Computed values

## [Mg(HPO$_4$)(H$_2$O)$_5$] species in an aqueous medium, octahedral, singlet, ligand bound by 1 phosphoryl O, protonated at phosphoryl O; ligand, in any protonation state: phosphate
B3LYP-D4/C-PCM with no outer waters results
bond length from Mg to the ligand's phosphoryl O: 2.012 Å
shortest magnesium–water bond length: 2.099 Å
longest Mg–water bond distance: 2.123 Å